When SiMe3(NMe2) adsorbed on fluorinated monoclinic ZrO2(001), with 7.5 bridging F per nm² (undissociated, 0.93 molecules/nm²) is calculated with r2SCAN+rVV10, the shortest N-Zr bond length between adsorbate and surface is 2.54 Å, the largest adsorption-induced change in Si-N bond length is 0.097 Å, the largest adsorption-induced change in C-N bond length is 0.040 Å and the largest adsorption-induced change in Si-C bond length is -0.013 Å.